DFT results

Cl(ads) on Rh(211) with an existing CO coverage of 5.6 nm⁻², 1.07 nm² cell by r2SCAN+rVV10//rev-vdW-DF2 (remark: the same calculation in rev-vdW-DF2 missed its lab check on clean surfaces; the slab's lower magnetic state isn't used) -> binding energy to the surface (negative if bound) -3.64 eV, shift in adsorption energy vs. the clean surface (positive if weaker) 0.40 eV
MeCHO adsorbed on Si(100)-(2×1), with one OH and one H on each dimer, and every OH on the same side of the row, coverage 0.85 per nm², intact by HSE06-D3//r2SCAN+rVV10 (remark: not checked against measurements; at best metastable, as a reacted form is lower in r2SCAN+rVV10) -> ΔE_ads (negative means binding) -0.59 eV
Co (space group Fm-3m), free-standing 0.73 nm thick (110) film, 6 atomic layers, 300 K, current along [001] by DFT (PBEsol) (remark: not checked against measurements) -> ballistic conductance normalised to width 12.9 G₀/nm, ballistic conductance per unit area 1.36 ×10¹⁵ S/m², ballistic conductance per area normalized to the bulk value 0.782, bulk-normalized conductivity (CRTA, same τ as bulk) 0.752, ratio of majority-spin to total ballistic conductance 34 %
HCOO adsorbed on Mo(110) precovered with 7.1 F per nm², 1.12 nm² cell by rev-vdW-DF2 (remark: the layer rearranges into a higher form than its reference, and a lower one may exist) -> adsorbate net charge from Bader charge analysis -1.10 e, ΔΦ (after minus before adsorption) -0.32 eV, highest unscaled harmonic adsorbate frequency ω_max 3030 1/cm
amorphous form of In2O3, 13 non-hydroxyl O atoms (those within 4 Å of the defect) at interstitial H (charge -1; as a hydroxyl; nearest metals In at 2.7 Å, In at 2.9 Å, In at 2.9 Å, In at 3.0 Å and In at 3.2 Å) by r2SCAN meta-GGA (remark: not checked against measurements; a learned potential made the glass; the structure isn't a minimum in HSE06; it may ionize in a larger cell; metals trap two of the electrons, and in HSE06 such forms are almost never as stable as charge +1; includes a lasting rearrangement of the glass; without the cell's charged background, about 0.2 eV higher per unit of positive charge) -> average initial-state O 1s BE shift vs. the same atoms in the defect-free cell -0.13 eV
Ir(111)-(2×2) with 0.25 ML of O in fcc sites, surface Ir atom (bonded to 9 Ir, and to C of the adsorbate; 1.1 Å below the adsorbate-free surface's top heavy atom) beside intact adsorbed Ru(EtCp)2, coverage 0.98 per nm² by PBEsol ΔSCF on r2SCAN+rVV10 geometries (remark: its lab check passed, but had no case like this; partly dissociated, with a bond stretched by over 18%) -> binding energy of the Ir 4f7/2 photoemission line (zero at the Fermi level, calibrated using one measured line) 60.49 eV, Ir 4f7/2 relative binding energy (substrate line set to zero) -0.32 eV
bare W(110), reaction MoF6 → MoF4* + F* + F* (in which further bonds part too), 1.13 nm² cell by rev-vdW-DF2//r2SCAN+rVV10 (remark: r2SCAN+rVV10 missed its lab check on barriers; a higher saddle may lie on the way; a structure isn't fully relaxed; its electronic state is in doubt; other bonds change too; the saddle may be that of another motion) -> transition-state energy relative to the adsorbed state -0.02 eV, saddle-point energy relative to the isolated reactants -2.61 eV
the gas-phase reaction SiH3F → SiHF + H2 by rev-vdW-DF2//PBE0-D3(BJ) (remark: not checked against measurements) -> ΔHr(T = 298 K) 185.3 kJ/mol